Simulation summary

We ran RPBE-D3//r2SCAN+rVV10 on atomic Cl adsorbed on Si(100)-(2×1), with one F on each dimer atom (coverage 0.85 per nm²) (remark: not checked against measurements; a bond of the surface opens) and found that its ΔE_ads (negative means binding) is -2.31 eV and its adsorption energy relative to ½ Cl2 is -1.02 eV.
When gaseous Co(CO)2(NO)⁺ (doublet, cation of: dicarbonyl(nitrosyl)cobalt) is calculated with ωB97X-D3(BJ), the ZPE is 0.612 eV, the harmonic frequency of the softest vibrational mode is 35 cm⁻¹ and the highest normal-mode frequency (harmonic) is 2313 cm⁻¹.
When Hf0.5Zr0.5O2 + 18.8 at.% Yb (cation basis), orthorhombic Pbca, antipolar, with 4.69% of O sites empty to balance the dopant charge (stress-free, one quasi-random Hf13Zr13Yb6O61 cell) is calculated with r2SCAN+rVV10 (remark: not checked against measurements; a more distorted form of the stress-free antipolar phase is lower), the pseudocubic lattice parameter, shortest axis is 5.089 Å, the pseudocubic lattice parameter bpc, with apc ≤ bpc ≤ cpc is 5.130 Å and the longest cell edge in the pseudocubic setting is 5.211 Å.
We ran rev-vdW-DF2 on solid Zr(C9H13)(C5H5)Cl2 (C9H13 has SMILES CCCCc1ccc[cH-]1) (molecular crystal, space group Pna21, 4 formula units per primitive cell) and found that its volumetric mass density is 1.602 g/cm3, its lattice constant along the shortest cell axis is 6.576 Å, its second largest of the lattice parameters a, b and c is 10.425 Å and its longest lattice parameter is 21.068 Å.
We ran HSE06 ΔSCF on r2SCAN+rVV10 geometries on an O atom (in CO2; bonded to C; accepting an H bond from O) of reacted CO2 (inserted into a surface Ge-Si bond) on Si0.5Ge0.5(100), with OH on each dimer's Si and H on its Ge, on alternate sides of the row (coverage 0.82 per nm²) (remark: not checked against measurements; one random arrangement of the alloy; other products may be lower; less sure, as electrons probably drifted into a level that the hole pulls down) and found that its O 1s XPS chemical shift referenced to the O atom bonded to C in the free CO2 molecule is -5.51 eV.
We ran r2SCAN-D4//ωB97X-D3(BJ) on the gas-phase dissociation SnMe(NMe2)3 → Sn(NMe2)3 + CH3 (remark: not checked against measurements) and found that its bond cleavage energy at 0 K is 2.18 eV.
We ran r²SCAN on Al_Ge in hexagonal GeO2 (remark: this charge state isn't settled) and found that its net atomic charge of Al from Bader analysis, defect charge state +3 is 2.58 e and its net atomic charge of Al from Bader analysis, defect charge state -1 is 2.59 e.
When Sc- and Ta-codoped o-Hf0.5Zr0.5O2 (Pca2₁), Sc at 3.12% and Ta at 3.12% of the cation sublattice (stress-free, one quasi-random Hf15Zr15ScTaO64 cell, uniform polarization reversal with the polar and spacer layers swapping roles) is calculated with r2SCAN+rVV10 (remark: not checked against measurements), the energy of the switched state referenced to the as-built state, dopants staying on the same sites is -0.2 meV per formula unit and the c-axis spontaneous polarization, half the polarization change on switching is 53.7 μC/cm2.
We ran (RPA+rSE)@PBEsol//r2SCAN+rVV10 on the reaction 1/2 H2(g) → H(surface) on initially bare Ge(100), with buckled dimers (p(2×2)), after adsorbing 9.4 H per nm² (1.28 nm² cell) (remark: r2SCAN+rVV10 missed its lab check on metals; a rebuilt layer, which a real surface needn't reach) and found that its average reaction energy from zero to this coverage is -0.40 eV.
When 5-layer WSe2 with AbA BaB AcA CbC BcB stacking (sites lettered from the bottom, anions in capitals) is calculated with rev-vdW-DF2 (remark: not checked against measurements), the VBM energy with the top-side vacuum level set to zero is -5.126 eV and the vacuum-aligned CBM (top-side vacuum reference) is -4.106 eV.
We ran r²SCAN on Ta_i in monoclinic HfO2 (P2_1/c) (in the lowest form on its migration path) (remark: a rival form or path lies close; the supercell may bias an open shell's anisotropy; not checked against measurements) and found that its lowest of the three principal elastic dipole components, charge +2, Fermi level pinned to the VBM (positive = lattice dilation) is 11.6 eV, its intermediate principal component of the defect elastic dipole in charge state +2, Fermi energy at the valence-band maximum, positive for a defect that expands the host is 21.8 eV and its highest elastic dipole principal value for the defect with charge +2, Fermi level at the top of the valence band (expansion positive) is 25.3 eV.
We ran transition-state theory on rev-vdW-DF2//r2SCAN+rVV10 on the reaction [C4H10O3P]H* + Hf(NMe2)4 → [C4H10O3P]Hf(NMe2)3* + HNMe2 (Hf(NMe2)4 = tetrakis(dimethylamido)hafnium) at a full inhibitor layer of butylphosphonic acid (bound by BuPO3H2 + OH* → PC4H10O3* + H2O; 3.4 per nm²), less one molecule per cell, on amorphous TiO2 with 4.1 OH per nm² (1.46 nm² cell, gas at 10 Pa) (remark: not checked against measurements; an upper limit; one patch of a glass that a learned potential made; the reference layer relaxed to a lower form; with estimated vibrations) and found that its −kB d ln k_des/d(1/T) of the gaseous product at 250 °C is 0.54 eV, its lg(k_des/s⁻¹) for gaseous product desorption, T = 250 °C is 12.4 and its decadic logarithm of the reaction probability per incident molecule at 250 °C is 0.0.
When an O atom (bonded to 2 In and 1 Zn; 3.68 Å from the defect) at an O vacancy (charge 0; the missing O was bonded to 3 In; nearest metals In at 1.7 Å, In at 1.8 Å, In at 2.1 Å, Zn at 3.1 Å and In at 3.2 Å) in InGaZnO4 in the amorphous phase is calculated with LAK on r2SCAN geometries (remark: such values missed their lab check; a learned potential made the glass), the ¹⁷O quadrupolar coupling constant C_Q is 3.18 MHz.
When CrB-type ScSi is calculated with r²SCAN (remark: not checked against measurements), the contribution of open sheets to the total Fermi surface area is 100 %.
When wurtzite Zn0.67Mg0.33O:Ce with 4.17% cation-site substitution and 4.17% of cation sites vacant for charge compensation (stress-free, one quasi-random Zn28Mg16Ce2O48 cell, single domain) is calculated with r2SCAN+rVV10 (remark: not checked against measurements), the stiffness matrix element C11 is 170 GPa, the stiffness matrix element C12 is 106 GPa, the stiffness matrix element C13 is 92 GPa, the stiffness matrix element C33 is 130 GPa and the stiffness matrix element C44 is 41 GPa.
We ran transition-state theory on optB88-vdW//r2SCAN+rVV10 on the reaction [C5H9O2]* + HfCl4 → Cl* + [C5H9O2]HfCl3* at a full inhibitor layer of pivalic acid (bound by tBuCOOH → C5H9O2* + ½ H2; 3.8 per nm²), less one molecule per cell, on pristine Ru(0001) (1.57 nm² cell, gas at 10 Pa) (remark: not checked against measurements; an upper limit; with estimated vibrations) and found that its decadic logarithm of the reaction probability per incident molecule at 250 °C is 0.0.
When the gas-phase dissociation CH3CO → CMe + O (parent molecule: acetyl radical) is calculated with B2GP-PLYP-D3(BJ)//ωB97X-D3(BJ) (remark: not checked against measurements), the bond cleavage energy at 0 K is 7.80 eV.
We ran r2SCAN+rVV10 on r2SCAN geometries on a single Al impurity atom in H-free SiOC glass with 9% C (charge +2, Fermi level at mid-gap, mean over cells' lowest sites) (remark: not checked against measurements; the glass is a bond-switching model; the glass settled further in some cells) and found that its formation energy in the Al-rich limit (bulk Al reference) is 1.97 eV and its solution energy relative to an isolated Al atom is -1.77 eV.
We ran r2SCAN+rVV10//rev-vdW-DF2 on Cu(dmap)2 adsorbed on Al-terminated θ-CuAl2(001) precovered with 21.9 Cu per nm² (1.83 nm² cell, dmap: 1-dimethylamino-2-propoxide) (remark: the same calculation in rev-vdW-DF2 missed its lab check on clean surfaces; the surface itself rearranges; a bond is so stretched that an adsorbate may be little more than its pieces; the layer has a lower arrangement that the search missed; the layer is metastable; it binds differently on the clean surface) and found that its E_ads − E_ads(clean surface), positive if weaker is -0.17 eV.
We ran r2SCAN+rVV10//rev-vdW-DF2 on the reaction MoH2* → MoH* + H* on Mo(110) (remark: the same calculation in rev-vdW-DF2 missed its lab check) and found that its ETS − EIS, with the adsorbed reactant as initial state is 0.21 eV.
When HF-mediated Si–O bond hydrolysis in Si(OSiH3)(OH)2–OSiH3 (SiO2 cluster model) in water (3 further explicit waters, etchant at 1 mol/L, associative path) is calculated with LC-ωPBE-D3(BJ)/SMD//B3LYP-D4 (remark: this method missed its lab check), the Gibbs free energy barrier at 25 °C (largest rise from the reactants or any preceding minimum) is 89.0 kJ/mol and the log₁₀(k_TST/s⁻¹) per bond (25 °C, [etchant] = 1 M) is -2.8.
When an O atom (bonded to 3 Ga at 1.84 to 1.89 Å) in amorphous In-Ga-Zn-O (In:Ga:Zn = 2:3:1) (defect-free, quenched sample 1) is calculated with r²SCAN (remark: such values missed their lab check; a learned potential made the glass), the ¹⁷O quadrupolar coupling constant C_Q is 5.43 MHz and the quadrupolar asymmetry parameter ηQ is 0.15.
We ran RPBE on a Si dangling bond (backed by two Si and one Ge) near the interface of HfO2/SiO2 on Si0.75Ge0.25(001) strained to Si (0.4 Å into the Si0.75Ge0.25 from interface 1, the upper (001) face of Si0.75Ge0.25 against SiO2, total charge 0, reaction: Si-H → H in one of that atom's back bonds) (remark: one path at one site in one model; the same calculation in HSE06 missed its lab check) and found that its forward energy barrier is 1.54 eV, its Ea,rev is 0.29 eV and its reaction energy (negative = exothermic) is 1.25 eV.
We ran r2SCAN-D4//ωB97X-D3(BJ) on the Sn(OH)⁻ + O dissociation channel of electron attachment to an isolated SnO(OH) molecule (remark: not checked against measurements) and found that its minimum energy thermochemically required for the reaction at 0 K is 2.75 eV.